| crystal | space group | case | theory | calculated E<sub>gap</sub> [eV] | experiment |
|---|---|---|---|---|---|
| zinc tantalum niobium oxide Zn<sub>4</sub>TaNbO<sub>9</sub> | P3c1 | - | HSE06 | 4.49 | - |
| wurtzite-stannite Cu<sub>2</sub>GeS<sub>4</sub>Zn | Pmn2<sub>1</sub> | +1.6% axial strain along [010] at fixed cross-section | HSE06 | 1.79 | unstrained Cu2GeS4Zn (wurtz-stannite, Pmn21): band gap = 2.14 eV (indirect, E parallel to b, extrapolated to 0 K, polarised optical absorption) |
| tantalum boride Ta<sub>3</sub>B<sub>4</sub> | Immm | - | r2SCAN | 0.00 | - |
| manganese copper germanide Mn<sub>5</sub>CuGe<sub>2</sub> | Amm2 | -2% strain applied along the [010] axis | r2SCAN | 0.00 | - |